Calculations on CsInTe2 (C2/c) with DFT-r2SCAN yield a cohesive energy of 2.85 eV per atom.
With r2SCAN+rVV10, we obtain for Pt (Fm-3m) a cohesive energy of 6.12 eV per atom. Experimentally, Pt (Fm-3m) has a cohesive energy of 564 kJ/mol (fcc).
With r2SCAN+rVV10, we obtain for orthorhombic barium iodide a cohesive energy of 3.81 eV per atom. Experiment gives BaI2 (Pnma) a cohesive energy of 3.55 eV per atom (heats of formation).
Calculations on Heusler Pd<sub>2</sub>SnTi with r2SCAN+rVV10 yield a cohesive energy of 4.95 eV per atom.
With r2SCAN+rVV10, we obtain for atokite (Pd<sub>3</sub>Sn) a cohesive energy of 4.73 eV per atom.
With DFT-r2SCAN, we obtain for KLuW2O8 (C2/c) a cohesive energy of 6.39 eV per atom.
With r2SCAN+rVV10, we obtain for tetragonal triuranium silicide a cohesive energy of 5.95 eV per atom.
Calculations on PtAs2 (Pa-3) with r2SCAN+rVV10 yield a cohesive energy of 4.68 eV per atom.